When a Σ13(320) grain boundary in Cu with C in hole 1 and O in hole 3 and C for its roomy atom is calculated with LDA (SIESTA, unrelaxed, minimal basis), the specific resistance γR is 1.562 fΩ m².
We ran PET-MAD (a learned potential, unrelaxed) on the tin dopant replacing silicon at film site 9, next to 7 Ti and 2 Si atoms, in sample 3 of an amorphous Ti0.62Si0.38 contact to silicon and found that its ΔE_seg (bulk reference) is 0.874 eV.
We ran r2SCAN (VASP, relaxed, force limit: 0.01, spin orbit: False) on indium substituted for silicon at site 1 (next to 2 Ge and 2 Si) in atomic plane 4 of wide sample 7 of an amorphous Ti0.50(Si,Ge)0.50 contact on Si0.5Ge0.5 and found that its ΔE_seg (bulk reference) is -0.315 eV, its electron barrier height shift is 0.271 eV and its V_doped − V_undoped is 7.86 Å3.
When Sb hopping along Si⁰-Si²⁺-O at a Si(110)/SiO2 interface, model A (entry 66: Si-Si 2.34 Å, Si-O-Si 151°) is calculated with r2SCAN (VASP, on a learned potential's structure), the formation energy with the atom's chemical potential taken in crystalline Si is 4.08 eV and the activation barrier Ea for the diffusion jump is 1.05 eV.